Simulation summary

the aqueous cleavage of the B-N bond of B(NH2)(OH)-NHB(NH2)2 (a cluster model of boron nitride) by OH⁻ (3 further explicit waters, etchant at 1 mol/L, associative path) was studied in ωB97M-V/SMD//B3LYP-D4 (remark: this method missed its lab check), where its electronic complexation energy (reactant complex minus separated reactants) equals -48.2 kJ/mol, its ΔE_elec of TS1 (B-O formation) vs. separated reactants equals 6.8 kJ/mol, its electronic energy change from the separated reactants to the first intermediate (adduct) equals -37.3 kJ/mol, its Eel(TS2, H transfer) − Eel(separated reactants) equals -12.1 kJ/mol, its Eel(INT2, adduct) − Eel(separated reactants) equals -27.7 kJ/mol and its electronic energy ΔE of the third TS (rupture of the B–N bond) measured from the isolated reactants equals -13.1 kJ/mol.

MoCl5 adsorbed on a full inhibitor layer of acetic acid (bound by AcOH → C2H3O2* + ½ H2; 7.2 per nm²), less one molecule per cell, on bare Pt(111) (1.67 nm² cell) was studied in transition-state theory on rev-vdW-DF2//r2SCAN+rVV10 (remark: not checked against measurements; each molecule is taken to wait as the bound ion; the adsorbed precursor is ionized, so this holds only at about one per cell; with estimated vibrations), where its Arrhenius activation energy of molecular desorption at 400 °C equals 1.11 eV, its log10 of the molecular desorption rate constant in s⁻¹ at 250 °C equals 6.1, its log10 of the molecular desorption rate constant in s⁻¹ at 400 °C equals 8.5 and its log10 of the molecular desorption rate constant in s⁻¹ at 550 °C equals 10.0.

Within ωB97M-V//PBE0-D3(BJ), the gas-phase reaction Al(NMe2)(OH)2 → Al(OH)2 + NMe2 (remark: not checked against measurements) is found to have a bond dissociation enthalpy at 298 K of 391.4 kJ/mol, a ΔrG (298 K, 1 bar) of 338 kJ/mol, a ΔrG (500 K, 1 bar) of 302 kJ/mol and a ΔrG (700 K, 1 bar) of 266 kJ/mol.

Within r2SCAN+rVV10, Pd_4 supported on hydroxylated α-Al2O3 (0001) with 15.3 bridging OH/nm² (best structure from the search, no reaction with the substrate) (remark: this method missed its lab check; a much lower form may have been missed; this method wrongly makes the bulk metal magnetic) is found to have an energy per metal atom referenced to the bulk phase of the metal of 1.99 eV.

the third transition state in the aqueous cleavage of the Ti-O bond of Ti(OH)3-OSi(OH)3 (a cluster model of a silicate of Ti) by HF (3 further explicit waters, etchant at 1 mol/L, a path on which the metal first binds the new group; at this point: Ti-O breaks) was studied in B3LYP-D4/C-PCM, where its distance between the central Ti and the leaving O equals 2.832 angstrom and its imaginary frequency magnitude equals 80 cm-1.

Within scalar-relativistic r2SCAN, a single gas-phase pair of neutral S and La atoms (lowest potential curve found, separated-atom asymptote set to zero) (remark: not checked against measurements) is found to have an interatomic potential energy U(r) at r = 0.6 Å of 903.9 eV, an interatomic potential energy U(r) at r = 0.7 Å of 541.9 eV, an interatomic potential energy U(r) at r = 0.8 Å of 348.2 eV and an interatomic potential energy U(r) at r = 0.9 Å of 235.3 eV.

ZrO2 (Pca2₁) doped with Ge at 6.25% of the cation sublattice ((111) film, +1% epitaxial strain, one Zr30Ge2O64 SQS supercell) was studied in DFT (LDA) (remark: not checked against measurements), where its mean static dielectric constant at fixed strain equals 26.7, its static dielectric constant perpendicular to the film plane at constant strain equals 27.4, its ⟨ε∞⟩ equals 5.44, its static dielectric constant along the long a axis at fixed strain equals 20.8, its ε22^S (static) equals 28.9 and its κ along the polar axis c (static, fixed strain) equals 30.4.

The reaction Cl* + H* → HCl(g) (recombinative desorption; both atoms leave one Si atom) with both atoms from the first of two neighbouring top atoms that aren't dimerised (SiH-Cl and SiH-H) on otherwise H-covered Ge(001)-2×1, with its top layer of Si (2.56 nm² cell) was studied in transition-state theory on rev-vdW-DF2//r2SCAN+rVV10 (remark: r2SCAN+rVV10 missed its lab check on barriers), where its log k (base 10, s⁻¹), 300 °C equals -7.1, its log k (base 10, s⁻¹), 400 °C equals -4.0 and its log k (base 10, s⁻¹), 500 °C equals -1.7.

Within HSE06 on r2SCAN geometries, an O atom (bonded to 1 Ga and 3 Zn; 4.00 Å from the defect) at interstitial H (charge -1; as H on metal; nearest metals Ga at 1.6 Å, Ga at 1.8 Å, Ga at 2.6 Å, Zn at 2.7 Å and Zn at 3.4 Å) in amorphous InGaZnO4 of low density (5.24 g/cm³) (remark: such values missed their lab check; a learned potential made the glass; usually not the lowest form at this charge) is found to have a ¹⁷O quadrupole coupling C_Q (eQV_zz/h) of 2.48 MHz.

Within DFT-PBEsol, vanadium replacing iridium at the pure edge (1/2)⟨110⟩ dislocation in Ir in Fm-3m (slip vector 1/2⟨110⟩ on (111), line sense along ⟨112⟩, one defect per 9.4 Å of dislocation length) is found to have a distance between V and its closest neighboring atom at the core of 2.56 angstrom, a Löwdin charge on V at the dislocation core of 0.28 e, a core-centre distance of the minimum-energy site of 3.2 angstrom and an excess Voronoi volume of its most stable site in the clean dislocation core of -2.9 %.

A surface Mo atom (bonded to O and 10 Mo, and to Zn of the adsorbate; 1.2 Å below the adsorbate-free surface's top heavy atom) beside intact adsorbed ZnEt2 on Mo(110)-(2×1)-O (θ = 1/2, 3-fold hollow sites) (surface coverage 0.89 nm⁻²) was studied in r2SCAN ΔSCF on r2SCAN+rVV10 geometries (remark: its lab check passed, but had no case like this; at best metastable, as a reacted form is lower), where its binding energy of the Mo 3d5/2 photoemission line (zero at the Fermi level, calibrated using one measured line) equals 227.94 eV, its Mo 3d5/2 binding energy shift relative to the substrate peak equals 0.05 eV, its initial-state Mo 3d5/2 chemical shift referenced to the substrate signal equals 0.13 eV and its final-state term of ΔEB(Mo 3d5/2) relative to the substrate peak equals -0.08 eV.

oxygen vacancy near the a-Al2O3/a-SiO2 interface (1.2 Å into the amorphous Al2O3 from interface 1, total charge +2, reaction: H in the O vacancy + H on a nearby anion → the vacancy + H2) was studied in DFT-HSE06 (remark: one path at one site in one model; the reactants have a lower arrangement; not checked against measurements), where its ΔE_rxn equals 0.09 eV.

A chromium-on-silicon substitution (Cr_Si) in β-Si3N4 in P63/m was studied in r2SCAN with HSE06 band edges (remark: this method missed its lab check on levels), where its ZPL for capture of a valence-band hole (initial charge state -1) equals 2.98 eV, its Franck–Condon relaxation energy on hole trapping by the -1 charge state equals 0.79 eV, its average phonon energy for hole capture in charge state -1 equals 101 meV, its S (Huang–Rhys, lower bound) for h⁺ capture at q = -1 equals 7.8, its classical barrier ΔEb for non-radiative hole capture in the -1 charge state equals 1.53 eV and its 300 K emission peak width (FWHM) for capture of a VBM hole by the -1 charge state equals 0.68 eV.

Within r2SCAN+rVV10, a free-standing (110) slab of tetragonal (P42/nmc) Hf0.5Zr0.5O2 with 2 cation layers (indices based on a 3.6 × 3.6 × 5.2 Å unit cell, Hf and Zr ordered on alternate planes, no adsorbates, symmetry fixed) (remark: not checked against measurements; keeps its phase only while its symmetry is held) is found to have a surface energy (mean of both faces) of 3.26 J m-2, an E_rel (reference: bulk monoclinic P21/c) of 2760.1 meV per cation, an E_rel with respect to the lowest minimum located for this film of 1386 meV per cation and a magnitude of the vacuum potential step across the slab of 0.00 eV.

the gas-phase oxidative addition of H2O to RhCl(CO) to form RhH(OH)Cl(CO) was studied in ωB97X-D3(BJ), where its internuclear distance R(O-H) of the ruptured bond in the reaction product equals 2.54 angstrom, its Mayer bond order of the broken O-H bond in the product equals 0.00, its distance between the newly bonded Rh and O atoms in the product equals 1.91 angstrom, its Mayer's bond order for the new rhodium-oxygen bond in the reaction product equals 0.87, its distance between the newly bonded Rh and H atoms in the product equals 1.50 angstrom and its Mayer's bond order for the new rhodium-hydrogen bond in the reaction product equals 0.91.

Sr-Ge co-doped wurtzite GaN with 25% Sr and 25% Ge on the cation sites (zero stress, one Ga24Sr12Ge12N48 special quasirandom structure (SQS)) was studied in DFT-PBEsol (remark: the same calculation in HSE06 missed its lab check), where its computed energy band gap (counting any defect levels) equals 0.21 eV.

Within ωB97M-V//ωB97X-D3(BJ), the gas-phase ion-pair formation e⁻ + Ir(hfac)(C2H4)2 → Ir(C2H4)2⁺ + hfac⁻ + e⁻ (hfac: hexafluoroacetylacetonato) (remark: not checked against measurements; a ground state's spin is unsure) is found to have a thermodynamic threshold (T = 0 K) of 7.59 eV.

A sulfur-on-titanium substitution (S_Ti) in rock-salt TiC in Fm-3m was studied in DFT-r2SCAN (remark: not checked against measurements), where its defect relaxation volume equals 2.7 Å³, its slope of the defect formation energy versus biaxial strain in the (001) plane (tensile positive) equals -66 meV/% and its strain coefficient of the formation energy for uniaxial stress along [100], tension positive equals -27 meV/%.

Within DFT-PBEsol, the fcc Ir(111) / Si-terminated fluorite NiSi2(111) junction (bottom-up sequence, lattice matching 13:7 (surface cells), largest strain 1.4%, in-plane rotation of close-packed rows 5° per successive crystal) (remark: the same calculation in r2SCAN missed its lab check; an idealized interface) is found to have a W_adh, NiSi2 on Ir of 3.81 J m-2.

Within HISS, an indium-on-silicon substitution (In_Si) in 4H-SiC (at the h site of Si, total magnetic moment 1 μ_B for q = 0 and 0 μ_B for q = -1) (remark: such values missed their lab check) is found to have a Franck–Condon energy EFC in final charge state 0, from the ground-state geometry of initial charge state -1 of 0.34 eV, a Huang–Rhys factor S for relaxation in charge state 0 from the geometry of charge state -1 of 5.7, an effective vibrational quantum ħΩ at charge 0 along the generalized coordinate Q between charge states 0 and -1 of 52 meV, a Franck–Condon energy EFC in final charge state -1, from the ground-state geometry of initial charge state 0 of 0.43 eV, a Huang–Rhys factor S for relaxation in charge state -1 from the geometry of charge state 0 of 6.4 and an effective vibrational quantum ħΩ at charge -1 along the generalized coordinate Q between charge states 0 and -1 of 60 meV.

Within B3LYP-D4/C-PCM, the intermediate in the aqueous cleavage of the Si-O bond of Si(OCH3)2(CH2CH2CH3)-OCH3 by acid hydrolysis with H3O⁺ (3 further explicit waters, etchant at 1 mol/L, associative path; at this point: adduct) is found to have a distance between the central Si and the leaving O of 2.174 angstrom.

Within a mean-field microkinetic model on optB88-vdW//rev-vdW-DF2 (worse than guessing on published processes), thermal ALD of RuSi on Ru/Si-terminated CsCl-type RuSi(110) from Ru(tmm)(CO)3, then SiH3N(CH3)2 (doses: 10 Pa for 2 s then 100 Pa for 10 s, with 5 s purges, tmm: trimethylenemethane) (remark: this model missed its lab check; the model has no sink for the precursor's carbon, so any that stays limits growth; no growth of RuSi, with solid C favoured; that may be false, as this functional puts deposition too far uphill; not yet steady) is found to have a net Ru growth per cycle at 400 °C of 0.00 atoms/nm² and a net Si growth per cycle at 400 °C of 0.00 atoms/nm².

Within transition-state theory on HSE06-D3(BJ)//r2SCAN+rVV10, trichloro(cyclopentadienyl)hafnium adsorbed on a full inhibitor layer of bis(dimethylamino)dimethylsilane (bound by SiMe2(NMe2)2 + H* → SiC4H12N* + C2H7N; 2.1 per nm²) on amorphous SiO2 with 4.1 OH/nm² (1.45 nm² surface unit cell) (remark: not checked against measurements; one patch of a glass that a learned potential made; the slab has a lower form; with estimated vibrations) is found to have an Arrhenius activation energy of molecular desorption at 250 °C of 0.75 eV, a log10 of the molecular desorption rate constant in s⁻¹ at 150 °C of 8.8, a log10 of the molecular desorption rate constant in s⁻¹ at 250 °C of 10.5 and a log10 of the molecular desorption rate constant in s⁻¹ at 350 °C of 11.7.

Within DFT-r2SCAN, an O atom (neighbours Ga at 1.83 Å (which has 4 O), Zn at 2.01 Å (4 O), In at 2.16 Å (6 O), In at 2.51 Å (6 O); 3.5 Å from the defect) at an O vacancy holding one H (charge -1; as H on metal; the missing O was bonded to 3 In and 1 Zn; nearest metals In at 2.0 Å, In at 2.1 Å, Zn at 2.3 Å, In at 2.5 Å and Zn at 3.3 Å) in amorphous InGaZnO_x (In/Ga/Zn molar ratio 2/1/1) (remark: such values missed their lab check; a learned potential made the glass; it may ionize in a larger cell; metals trap two of the electrons, and in HSE06 such forms are almost never as stable as charge +1; includes a lasting rearrangement of the glass; the sign means little, as η is near 1) is found to have a ¹⁷O quadrupole coupling C_Q (eQV_zz/h) of -3.76 MHz and an EFG asymmetry parameter η of 0.88.